DFT results

compound  space group  method  result
barium indium osmium oxide (Ba$_{2}$InOsO$_{6}$)  No. 225  r2SCAN  average Bader charge of Ba 1.59 e; average Bader charge of In 2.03 e; average Bader charge of Os 2.32 e; average Bader charge of O -1.26 e
rubidium barium iron chloride (RbBaFe$_{2}$Cl$_{8}$)  No. 12  r²SCAN+U+rVV10  5d-projected local density of states at the Fermi level per eV per barium atom 0.044; 3d-projected local density of states at the Fermi level per eV per iron atom 3.50; 3p-projected local density of states at the Fermi level per eV per chlorine atom 0.19
Y2Pd3PtAl4  P-4m2  r2SCAN  nearest-neighbour Pd–Al distance 2.44 Å; nearest-neighbour Pt–Al distance 2.49 Å; nearest-neighbour Y–Al distance 3.24 Å
Ba$_{3}$GaSb$_{2}$O$_{9}$  No. 164  r2SCAN  DOS at the Fermi level (SOC included) 0.05 per eV per atom
lanthanum palladium arsenide (LaPd$_{4}$As$_{3}$)  No. 123  r2SCAN  ρλ product along the least favorable axis 20.3 ×10⁻¹⁶ Ω m²
Ti-Ir-Pd compound Ti$_{6}$Ir$_{5}$Pd  No. 12  r2SCAN  incompressibility 228 GPa
Ba2Ag4Sn3Sb  P-4m2  r2SCAN  Im ε$_{inter}$ at ħω = 3 eV 11; Im ε$_{inter}$ at ħω = 5 eV 6.3
Hf-Ga-Bi compound Hf$_{5}$Ga$_{2}$Bi  No. 140  r2SCAN  mean imaginary dielectric constant ε₂ due to interband transitions at wavelengths of 800 to 2500 nm 29
barium cerium iron oxide (Ba$_{2}$CeFeO$_{6}$)  No. 225  r²SCAN+U  net magnetization 0.40 μB per atom
CsK2RhO4  I-42m  r2SCAN  average Bader charge of Cs 0.85 e; average Bader charge of K 0.84 e; average Bader charge of Rh 1.59 e; average Bader charge of O -1.03 e
Pb$_{2}$SbAt  No. 166  r²SCAN+rVV10  CIELAB lightness L* 83; colour parameter a* 2; CIELAB b* (+ yellow, − blue) -6; C* 6
VP$_{3}$O$_{9}$  No. 19  r²SCAN+U  μ_0M_s 0.15 T